Calculated properties

Compound  Symmetry  Method  Remark  Result
PdS  P4$_2$/mmc, No. 131  Boltzmann equation in r²SCAN  without scattering by electrons  r2SCAN Boltzmann-transport lattice thermal conductivity anisotropy (highest/lowest direction) at room temperature 1.27; smallest eigenvalue of the κ$_L$ tensor at room temperature (r2SCAN-BTE) 35.67 W/m·K; isotropic average of the lattice thermal conductivity at room temperature at the r2SCAN level 42.0 W/m·K
cubic Hf$_3$N$_4$  -  Boltzmann equation in r²SCAN  -  r2SCAN Boltzmann-transport lattice thermal conductivity anisotropy (highest/lowest direction) at room temperature 1.00; smallest eigenvalue of the κ$_L$ tensor at room temperature (r2SCAN-BTE) 6.77 W/m·K; mean relative spectral width of the phonon modes at room temperature from Boltzmann transport theory at the r²SCAN level 1.37 %